Calculated properties

Crystal & Space group & Case & Functional & Electron work function [eV] \\
\hline
TaNb4Mn5 & P4/mmm & (101) surface, 11.9 Å film & r2SCAN meta-GGA & 3.77 \\
(110) tetragonal Fe$_5$Co$_3$PtNi surface & No. 99 & 7.7 Å thick & r2SCAN meta-GGA & 4.83 \\